Calculated properties

We ran HISS on monoclinic Sr5MgSe5S in Cm, No. 8 (remark: doubtful: it includes the strain energy of another functional's geometry) and found that its ΔE_mix vs. C2/m Sr5MgS6 and C2/m Sr5MgSe6 is 4.854 meV atom⁻¹.